At the TASK level, interstitial H near the a-Al2O3/a-In3GaZn2O8 interface (depth of 3.2 Å in amorphous Al2O3 from interface 1, 1 O neighbor(s) in charge state +1, 3 Al neighbor(s) in charge state -1) (remark: one site in one model; shallow levels aren't counted) shows a stable defect charge from VBM to CBM of amorphous In3GaZn2O8 of 1 e.

According to HISS, oxygen vacancy (V_O) close to the interface between amorphous HfO2 and amorphous In3GaZn2O8 (distance from interface 1 into the amorphous In3GaZn2O8: 6.4 Å) (remark: one site in one model; shallow levels aren't counted; a lower structure may be missing) has a stable defect charge from VBM to CBM of amorphous In3GaZn2O8 of 2 e.